ReFe3 (P63/mmc), (0001) surface, 6.1 Å film by DFT-PBE (remark: doubtful) -> net moment 0.94 μB/atom
PdCo2 (P63/mmc), (10-10) surface, 3.6 Å film by DFT-PBE -> net moment 1.42 μB/atom
MoVNb2O6 (R3) by DFT-PBEsol -> net moment 0.23 μB/atom
MoRb4S4 (P-43m) by DFT-PBEsol -> net moment 0.22 μB/atom
Co8WTaTi2 (P3m1) by DFT-PBE (remark: doubtful) -> net moment 0.35 μB/atom
CuCoBa2O6 (P-3m1) by DFT (LDA) -> net moment 0.02 μB/atom
bcc Fe (Im-3m), (111)-oriented surface, film 8.9 angstroms in thickness by WC -> net moment 2.22 μB/atom
CuMnAl2 (P4/mmm), (110)-oriented surface, film 5.9 angstroms in thickness by DFT-PBEsol -> net moment 0.68 μB/atom
HgFe3C (Pm-3m) by DFT-PBEsol -> net moment 1.31 μB/atom
α′-FeCo, (110)-oriented surface, film 4.0 angstroms in thickness by DFT (LDA) -> net moment 2.21 μB/atom
FeCeSi (P4/nmm), (100)-oriented surface, film 8.0 angstroms in thickness by DFT-PBEsol -> net moment 0.00 μB/atom
Al2CuO4 spinel by DFT-PBE -> net moment 0.14 μB/atom